Simulation summary

formula  symmetry  system  functional  remark  result
monoclinic ZrO₂  -  hydrogen-hydrogen pair (Hᵢ–Hᵢ), charge +1, spin 1/2, about C1 symmetry, nucleus: Zr with 7 O at 2.13 to 2.25 Å and 1 H at 2.39 Å, with the most spin  PBEsol on HSE06 geometries  not checked against measurements; this charge is never the stable one  quadrupolar coupling constant of ⁹¹Zr -12.0 MHz
the gas-phase ion-pair formation e⁻ + GeFCl2 → GeFCl⁺ + Cl⁻ + e⁻  -  -  ωB97M-V//ωB97X-D3(BJ)  not checked against measurements  Eth (thermochemical, 0 K) 8.88 eV
oxygen interstitial (O_i) in a-In-Ga-Zn-O with In:Ga:Zn = 1:1:2  -  site forming a peroxide in charge state 0, one O bonded to Zn (2.01 Å) and In (2.17 Å), the other to Zn (1.97 Å) and In (2.29 Å), Fermi level at the CBM, relative to ½O₂  DD-PBE0  a learned potential made the glass; not checked against measurements, and a related check on crystals missed; a single hole may be bound too weakly; one site in one model; includes a lasting rearrangement of the glass  E_f (q = -1) -0.45 eV
gaseous Al(C9H11F6N2O)(Me)2 (C9H11F6N2O has SMILES CN(C)CCN=C(C=C([O-])C(F)(F)F)C(F)(F)F)  -  from the crystal with space group P21/c, 4 formula units per primitive cell, hypothetical packing copied from the In analogue, an ordered model of a disordered crystal  rev-vdW-DF2  -  dipole moment μ 6.60 D; lowest harmonic wavenumber 18 1/cm; mean r(Al–O) 1.952 angstrom; mean r(Al–N) 2.149 angstrom; mean r(Al–C) 1.986 angstrom
amorphous phase of In-Ga-Zn-O with 3:1:1 cation stoichiometry  -  O atom (bonded to 3 In and 1 Zn; 3.29 Å from the defect) at an O vacancy (charge 0; the missing O was bonded to 2 In and 2 Zn; nearest metals In at 1.8 Å, Zn at 2.0 Å, Zn at 2.1 Å, In at 2.4 Å and Zn at 3.2 Å)  r2SCAN meta-GGA  not checked against measurements; a learned potential made the glass; with the core hole its sign may differ  initial-state chemical shift of the O 1s binding energy from its mean in the defect-free film -0.17 eV; O 1s binding energy shift in the initial-state approximation, relative to the same atom without the defect 0.03 eV
pristine (1̄11) facet of m-HfO₂  -  F atom (in C4F5; bonded to C; F-C 1.30 Å; one of 2 alike) of reacted hexafluorobutadiene (split into C4F5 (on Hf and O) and F (on Hf)), coverage = 0.76/nm2  HSE06 ΔSCF on r2SCAN+rVV10 geometries  not checked against measurements; other products may be lower  ΔEb(F 1s) relative to the C-bound F site in an isolated C₄F₆ molecule (1.31 Å from its non-H neighbor) -1.13 eV
TiSi₂  Fddd, No. 70  gallium replacing titanium, cell axes in order of increasing length a, b, c  RPBE  not checked against measurements  defect formation energy relative to the lowest-energy Ga site at the Ti-rich limit where a native defect becomes spontaneous 3.98 eV; defect formation energy relative to the lowest-energy Ga site at the Si-rich limit where a native defect becomes spontaneous 0.00 eV; formation energy relative to the most stable Ga site, at the midpoint of the chemical potential range 1.46 eV
bare Mo(110) facet  -  reaction aniline → NHPh* + H* (dissociative adsorption), periodic surface cell, 1.12 nm²  transition-state theory on RPBE//r2SCAN+rVV10  r2SCAN+rVV10 missed its lab check on barriers  common logarithm of the rate constant in s⁻¹ for the adsorbed reactant to cross the barrier at 100 °C 4.0; common logarithm of the rate constant in s⁻¹ for the adsorbed reactant to cross the barrier at 200 °C 5.9; common logarithm of the rate constant in s⁻¹ for the adsorbed reactant to cross the barrier at 300 °C 7.2; common logarithm of the rate constant in s⁻¹ for the adsorbed reactant to cross the barrier at 400 °C 8.1